Calculated properties

With harmonic transition-state theory on r2SCAN+rVV10//rev-vdW-DF2, we obtain for MoN(CO)2* dissociation to Mo(CO)2* + N* at the (110) surface of molybdenum (remark: the same calculation in rev-vdW-DF2 missed its lab check on barriers) a 200 °C forward rate constant, log10(k/s⁻¹) of 5.3, a 300 °C forward rate constant, log10(k/s⁻¹) of 6.6, a 400 °C forward rate constant, log10(k/s⁻¹) of 7.5 and a base-10 logarithm of the per-site reverse rate constant in s⁻¹ at 300 °C and unit coverages of 8.2.
With HSE06 ΔSCF on r2SCAN+rVV10 geometries, we obtain for a surface O atom (bonded to Si, and to Hf of the adsorbate; 0.4 Å below the adsorbate-free surface's top heavy atom) beside the adsorbed product of the step O-H* + Hf(OiPr)4 → O-Hf(OiPr)3* + iPrOH on hydroxylated α-cristobalite SiO2(101) (single silanols, 4.9 OH/nm²) (adsorbed at an areal density of 0.61/nm²) (remark: its lab check passed, but had no case like this; the product may have lower forms) a BE(O 1s) relative to E_vac of the surface prior to adsorption (single-line experimental calibration) of 536.78 eV and an O 1s core-level shift with respect to the substrate line of -1.17 eV.